{"compound": "HfNbSe4", "space_group": "P2/m", "system": "two-dimensional crystal, 3L", "method": "GGA-PBE", "electronic DOS in a window of about ±0.2 eV centered on the Fermi energy [states/eV per atom]": 0.428}
{"compound": "ordered TaGe0.5Si1.5", "space_group": "C2", "method": "GGA-PBE", "electronic DOS in a window of about ±0.4 eV centered on the Fermi energy [states/eV per atom]": 0.314}
{"compound": "TaNS", "space_group": "P4/nmm", "method": "GGA-PBEsol", "bulk modulus [GPa]": 223}
{"compound": "HfSiC2", "space_group": "P3m1", "method": "GGA-PBEsol", "harmonic average of the effective mass of holes over crystal directions [m0]": 1.033, "G_Hill [GPa]": 43.37, "modulus of elasticity (Hill average) [GPa]": 120.3, "elastic constant C11 [GPa]": 301.7, "elastic constant C12 [GPa]": 99.82}
{"compound": "alpha-WSi2(110) surface", "system": "11.4 Å slab", "method": "MACE-MPA-0 (machine-learned potential)", "surface energy σ [J/m²]": 2.00}
{"compound": "θ-TaN(11-20) surface", "system": "5.9 Å slab", "method": "r²SCAN", "mean nearest-neighbour (NN) spacing [angstrom]": 2.110, "vertical distance between the film's topmost and bottommost nuclei [angstrom]": 4.196, "shortest interatomic distance [angstrom]": 2.051}
{"compound": "W4Cr(0001) surface", "space_group": "R-3m", "system": "13.5 Å slab", "method": "r2SCAN+rVV10", "electron work function [eV]": 4.31}
{"compound": "TiTaAl4(100) surface", "space_group": "P2/m", "system": "12.1 Å slab", "method": "GGA-PBE", "electronic DOS in a window of about ±0.2 eV centered on the Fermi energy [states/eV per atom]": 0.457}
{"compound": "ScGa2Al3N6", "space_group": "C2/m", "system": "neutral nitrogen monovacancy (site 2 of 2), 36-atom cell, chemical potentials of the pure elements", "method": "GGA-PBE", "E_form [eV]": 3.66}
{"compound": "CaAlSi", "system": "(11-20) film, about 10 Å thick (on the ordered crystal's own axes)", "method": "PBE+D4", "electronic DOS in a window of about ±0.2 eV centered on the Fermi energy [states/eV per atom]": 0.468}
{"compound": "ordered YSc0.5Ga0.5N2(010) surface", "space_group": "Cm", "system": "4.9 Å slab", "method": "PW91", "electron work function [eV]": 3.44}
{"compound": "BaSr2Hg3", "space_group": "P-3m1", "method": "LDA", "remark": "doubtful: it includes the strain energy of another functional's geometry", "mixing energy relative to SrHg and BaHg in the Pm-3m structure [meV per atom]": 6.139}
{"compound": "HgZnSSe", "space_group": "R3m", "system": "neutral Se vacancy, 28-atom cell, from the pure elements", "method": "LDA", "remark": "doubtful: it includes the strain energy of another functional's geometry", "E_form [eV]": 2.59}
{"compound": "Mg2Ge", "system": "slab cut parallel to the (111) plane, around 11 angstroms thick, outermost magnesium swapped out for tin", "method": "GGA-PBE", "electronic DOS in a window of about ±0.2 eV centered on the Fermi energy [states/eV per atom]": 0.189}
{"compound": "MoSSe", "system": "Cl substituting for Se in a sheet, 25% Cl", "method": "GGA-PBEsol", "remark": "doubtful", "electron work function [eV]": 4.00}
{"compound": "CGeSi6(11-20) surface", "space_group": "P3m1", "system": "5.5 Å slab", "method": "GGA-PBE", "electronic DOS in a window of about ±0.2 eV centered on the Fermi energy [states/eV per atom]": 0.280}
{"compound": "ZrSiC2", "space_group": "P3m1", "system": "Sc substituting for Zr (site 1 of 2), 1 in 8", "method": "r²SCAN", "a-axis lattice constant [angstrom]": 3.322, "unit-cell parameter c [angstrom]": 11.12, "mean dopant-site bond length (CN = 4) [angstrom]": 2.169, "ΔV_atom/V_atom [%]": -0.519}
{"compound": "VNbN2(11-20) surface", "space_group": "P-6m2", "system": "5.7 Å slab", "method": "GGA-PBEsol", "electronic DOS in a window of about ±0.2 eV centered on the Fermi energy [states/eV per atom]": 0.519, "electron spin polarization in an energy window around EF [%]": -0.31, "largest local magnetic moment (spin contribution) [Bohr magnetons]": 0.462}
{"compound": "TiAu2", "space_group": "I4/mmm", "system": "(001) surface, 16.9 Å film", "method": "GGA-PBEsol", "net magnetization [μ_B/atom]": 0.14}
{"compound": "ordered Ta0.5Nb0.5As0.5P0.5", "space_group": "Imm2", "method": "GGA-PBEsol", "formation energy from the elements [eV atom⁻¹]": -0.87}
{"compound": "Cs2PdI2F4", "space_group": "C2/m", "system": "(100) surface, 13.3 Å film", "method": "GGA-PBE", "CBM depth below vacuum [eV]": 5.37}
{"compound": "Co4Al3Fe", "space_group": "Im-3m", "system": "chromium substitutional on iron, 1 in every 4 substituted", "method": "GGA-PBE", "electronic DOS in a window of about ±0.4 eV centered on the Fermi energy [states/eV per atom]": 0.526, "electron spin polarization in an energy window around EF [%]": 41.57, "net spin magnetisation per cell [Bohr magnetons]": 18, "largest local magnetic moment (spin contribution) [Bohr magnetons]": 2.688}
{"compound": "CdNiS2", "space_group": "P3m1", "system": "gallium substitutional on cadmium, dopant: Ga, 11.1%", "method": "GGA-PBE", "a-axis lattice constant [angstrom]": 3.861, "unit-cell parameter c [angstrom]": 6.384, "mean dopant-site bond length (CN = 4) [angstrom]": 2.311, "ΔV_atom/V_atom [%]": -1.400}
{"compound": "PdCo2(10-10) surface", "space_group": "P-3m1", "system": "11.4 Å slab", "method": "MACE-MPA-0 (machine-learned potential)", "surface energy σ [J/m²]": 1.81}